First-principles data

Task: estimate the DFT (PBEsol) result for Ge substituting for Ga (site 2 of 6) in a sheet of Ga6Te5Se (1 in 18) (remark: doubtful).
Answer: energy of substitution 1.2 eV

Q: What does PET-OMat-S (machine-learned potential) give for Si_Al in In3AlAs2Sb2 (C2) (substituted fraction x = 1/5)?
A: The energy of substitution is 1.0 eV.

Task: estimate the DFT-LDA result for Sb_Ge (site 7 of 9) in Sn2Ge9Si (P3m1) (substituted fraction x = 1/36) (remark: doubtful: it includes the strain energy of another functional's geometry).
Answer: energy of substitution 0.5 eV

Q: What does SCAN+rVV10 give for As substituting for N (site 2 of 4) in Ga5Al3N4P4 (R3m) (1 in 12) (remark: doubtful: it includes the strain energy of another functional's geometry)?
A: The energy of substitution is 0.4 eV.

Task: estimate the MACE-MPA-0 (machine-learned potential) result for Ta_Y in YB2C2 (I4/mcm) (substituted fraction x = 1/8).
Answer: energy of substitution 4.3 eV

Q: What does PET-OMAD-S (machine-learned potential) give for Sc_Ta in Ti6TaSiC4 (P-6m2) (substituted fraction x = 1/4)?
A: The energy of substitution is 0.0 eV.

Q: What does DFT-LDA give for Sb_S (site 3 of 4) in Pb4Sn3S4Se3 (Cm) (substituted fraction x = 1/12) (remark: doubtful: it includes the strain energy of another functional's geometry)?
A: The energy of substitution is 1.9 eV.

Q: What does DFT (PBEsol) give for Al_Zn (site 2 of 2) in CdZn2S3 (P63mc) (substituted fraction x = 1/16)?
A: The energy of substitution is 0.8 eV.

Task: estimate the r2SCAN meta-GGA result for Pt_Pd in Pd3Te8 (R-3) (substituted fraction x = 1/9).
Answer: energy of substitution -0.1 eV

Q: What does DFT (PBEsol) give for P substituting for S (site 3 of 3) in CdS (R3m) (1 in 12)?
A: The energy of substitution is 2.3 eV.

Task: estimate the PET-OMat-S (machine-learned potential) result for Al_Pt in Y4Rh3Pt (P4/mmm) (substituted fraction x = 1/4).
Answer: energy of substitution 2.0 eV

Q: What does MACE-MPA-0 (machine-learned potential) give for As_Sb in InGaPSb (P3m1) (substituted fraction x = 1/9)?
A: The energy of substitution is -0.3 eV.

Task: estimate the MACE-MPA-0 (machine-learned potential) result for Bi_Se (next to 1 Pt and 2 Sn) in VSn2PtSe8 (P2/m) (substituted fraction x = 1/16) (remark: doubtful: it includes the strain energy of another functional's geometry).
Answer: energy of substitution 0.7 eV

Task: estimate the vdW-DF2 result for Zn_In in Mg3Au2In (Pmc21) (substituted fraction x = 1/4) (remark: doubtful: it includes the strain energy of another functional's geometry).
Answer: energy of substitution 0.2 eV

Q: What does MACE-MPA-0 (machine-learned potential) give for Ni substituting for Ge in Ti5Ge3 (P63/mcm) (1 in 12)?
A: The energy of substitution is 1.4 eV.

Q: What does HSE06 hybrid DFT give for Ag substituting for Ir (14-fold site) in Sc2Ir5P2 (P4/mmm) (1 in 20)?
A: The energy of substitution is 0.6 eV.

Q: What does r²SCAN+SOC give for C_Si (site 7 of 10) in SnGe3Si10 (R3m) (substituted fraction x = 1/30) (remark: doubtful: it includes the strain energy of another functional's geometry)?
A: The energy of substitution is 1.7 eV.

Task: estimate the r2SCAN meta-GGA result for Al_Zn in MgCdZnSe3 (Imm2) (substituted fraction x = 1/5).
Answer: energy of substitution 1.0 eV

Q: What does PBEsol+D3 give for Sn substituting for Ge (site 5 of 5) in Ge13Si (R3) (1 in 52) (remark: doubtful: it includes the strain energy of another functional's geometry)?
A: The energy of substitution is 0.2 eV.

Q: What does MACE-MPA-0 (machine-learned potential) give for Sn_Ge (next to 2 Ge, 2 Ni and 4 Pd) in Pd3NiGe4 (Pm) (substituted fraction x = 1/16)?
A: The energy of substitution is 0.1 eV.

Task: estimate the HSE06 hybrid DFT result for As substituting for S (site 1 of 2) in Cd5S3Se2 (Cm) (1 in 9) (remark: doubtful: it includes the strain energy of another functional's geometry).
Answer: energy of substitution 2.6 eV

Task: estimate the PET-MAD-S 1.6 (machine-learned potential) result for Sn substituting for Sb (site 3 of 3) in Ga6AlAsSb6 (Imm2) (1 in 12).
Answer: energy of substitution 0.9 eV

Q: What does r²SCAN+D3(BJ) give for Br_O (site 5 of 5) in β-V2O5 (P21/m) (substituted fraction x = 1/20)?
A: The energy of substitution is 5.1 eV.

Q: What does MS-PBEl give for Pd_Pb in clausthalite (PbSe) (substituted fraction x = 1/16) (remark: doubtful: it includes the strain energy of another functional's geometry)?
A: The energy of substitution is 2.0 eV.

Task: estimate the TM result for Ag_Mg (site 1 of 2) in ordered Mg0.5Cd0.5Te (R3m) (substituted fraction x = 1/8) (remark: doubtful: it includes the strain energy of another functional's geometry).
Answer: energy of substitution 2.6 eV

Q: What does r2SCAN meta-GGA give for Se_Te (site 2 of 2) in Y3SnTe2 (C2/c) (substituted fraction x = 1/12)?
A: The energy of substitution is -0.7 eV.

Q: What does mBEEF give for V substituting for Hf in HfIrCuAl (F-43m) (1 in 8)?
A: The energy of substitution is 0.8 eV.

Q: What does SOGGA give for F_O (next to 2 Ti) in Ba3Ti2PbO9 (P-3m1) (substituted fraction x = 1/18) (remark: doubtful: it includes the strain energy of another functional's geometry)?
A: The energy of substitution is -0.8 eV.

Q: What does GAM give for Ni_Ga (site 2 of 2) in beta-Ga2Se3 (Cc) (substituted fraction x = 1/12) (remark: doubtful: it includes the strain energy of another functional's geometry)?
A: The energy of substitution is 2.1 eV.

Task: estimate the PET-OMAD-S+D3(BJ) (machine-learned potential) result for Pb_In in InGa2As3 (C2221) (substituted fraction x = 1/4).
Answer: energy of substitution 1.1 eV

Task: estimate the PET-OMat-S (machine-learned potential) result for Ag_Pt (next to 1 Mg and 11 Pt) in MgPt8 (I4/mmm) (substituted fraction x = 1/24).
Answer: energy of substitution 0.4 eV

Task: estimate the DFT (PBEsol) result for Mg_Ag (next to 10 Ag and 2 Al) in Ag2Al (P2/m) (substituted fraction x = 1/16).
Answer: energy of substitution -0.4 eV